Q: What does HSE06 give for Ga substituting for W in free-standing monolayer 2H-WSe2 (remark: such sites, shapes and spins missed their lab check)?
A: The distance from the Ga atom to its nearest neighbour, Se (charge +1) is 2.55 Å, the Bader charge of the Ga atom (charge +1) is 1.14 e, the distance from the Ga atom to its nearest neighbour, Se (charge 0) is 2.57 Å, the Bader charge of the Ga atom (charge 0) is 1.16 e, the distance from the Ga atom to its nearest neighbour, Se (charge -1) is 2.54 Å and the Bader charge of the Ga atom (charge -1) is 1.17 e.

Q: What does DD-RSH-CAM give for Ga on Ge's site in cristobalite-like GeSe2 (I-42d)?
A: The distance from the Ga atom to its nearest neighbour, Se (charge +1) is 2.31 Å, the displacement of the Ga atom from the lattice site (charge +1) is 0.81 Å, the distance from the Ga atom to its nearest neighbour, Se (charge -1) is 2.41 Å and the displacement of the Ga atom from the lattice site (charge -1) is 0.01 Å.